Calculated properties

Q: What does RPA@PBEsol//r²SCAN+rVV10 give for the acetic acid/Mo(110) adsorption system with a clean substrate surface (molecularly adsorbed at 0.89 per nm²) (remark: not checked against measurements)?
A: The E_ads (negative for stable adsorption) is -1.46 eV.

Task: estimate the vdW-DF2 result for SiMe3(NHSiMe3) adsorbed on bare Co(0001) (molecularly adsorbed at 0.68 per nm²) (remark: the same calculation in r2SCAN+rVV10 missed its lab check; at best metastable, as a reacted form is lower in r2SCAN+rVV10).
Answer: E_ads (negative for stable adsorption) -0.57 eV

Q: What does vdW-DF2 give for N2H4 on O-terminated TiN(111), with a full O layer occupying the next N layer's sites (molecularly adsorbed at 1.08 per nm²) (remark: not checked against measurements; the slab relaxes otherwise than in r2SCAN+rVV10; an idealized termination)?
A: The E_ads (negative for stable adsorption) is -1.28 eV.

Task: estimate the r²SCAN+rVV10 result for H2S on clean Si0.5Ge0.5(100), p(2×2) reconstruction with asymmetric (buckled) dimers (molecularly adsorbed at 0.82 per nm²) (remark: this method missed its lab check; one random arrangement of the alloy; at best metastable, as a reacted form is lower in r2SCAN+rVV10).
Answer: E_ads (negative for stable adsorption) -0.99 eV

Task: estimate the HSE06-D3//r²SCAN+rVV10 result for AlMe3 adsorbed on Si(100)-(2×1), with one NH2 and one H on each dimer, and every NH2 on the same side of the row (molecularly adsorbed at 0.85 per nm²) (remark: not checked against measurements; counts from the monomer, though the vapour can be largely dimers).
Answer: E_ads (negative for stable adsorption) -1.42 eV

Q: What does rev-vdW-DF2//r²SCAN+rVV10 give for CO adsorbed on bare α-MoO3(010) (coverage 0.77 per nm², intact) (remark: electrons probably enter the slab's conduction band, so it's sensitive to the cell and method; at best metastable, as a reacted form is lower in r2SCAN+rVV10; a bond of the surface opens)?
A: The E_ads (negative for stable adsorption) is -0.23 eV.

Q: What does HSE06-D3//r²SCAN+rVV10 give for the CO/In0.5Ga0.5As(110) adsorption system with a bare substrate (molecularly adsorbed at 0.69 per nm²) (remark: the same calculation in r2SCAN+rVV10 missed its lab check; the alloy is an ordered stand-in)?
A: The E_ads (negative for stable adsorption) is -0.42 eV.

Task: estimate the r²SCAN+rVV10//rev-vdW-DF2 result for Al(C2H5)3 on Al/Ni-terminated NiAl(110) (remark: the same calculation in rev-vdW-DF2 missed its lab check).
Answer: adsorption energy (negative values indicate binding) -1.37 eV and formation energy E_f with respect to solid aluminum and gaseous CH4 and H2 3.51 eV

Q: What does r²SCAN+rVV10 give for TiBr4 adsorbate on a clean NiSi(010) substrate, space group Pnma (No. 62, standard setting), b shortest (molecularly adsorbed at 0.89 per nm²) (remark: not checked against measurements; the thin slab distorts; the surface is metastable, as it has a lower form; at best metastable, as a reacted form is lower in r2SCAN+rVV10)?
A: The E_ads (negative for stable adsorption) is -2.46 eV.

Task: estimate the ωB97M-V//r²SCAN+rVV10 result for ZnMe2 adsorbed on bare wurtzite ZnO(10-10) (coverage 0.75 per nm², intact) (remark: not checked against measurements; at best metastable, as a reacted form is lower in r2SCAN+rVV10).
Answer: E_ads (negative for stable adsorption) -1.37 eV

Task: estimate the HSE06-D3//r²SCAN+rVV10 result for atomic Cl adsorbed on chlorinated monoclinic HfO2(-111), with 2.3 terminal Cl and 6.9 bridging Cl per nm² (surface coverage 0.76 /nm²) (remark: not checked against measurements).
Answer: E_ads (negative for stable adsorption) -0.51 eV and adsorption energy relative to ½ Cl2 0.80 eV

Task: estimate the HSE06-D3//r²SCAN+rVV10 result for HfI4/a-SiO2 (4.1 F nm⁻²) (molecularly adsorbed at 0.69 per nm²) (remark: not checked against measurements; one small patch, and a learned potential made the glass; the surface is metastable, as it has a lower form).
Answer: E_ads (negative for stable adsorption) -0.87 eV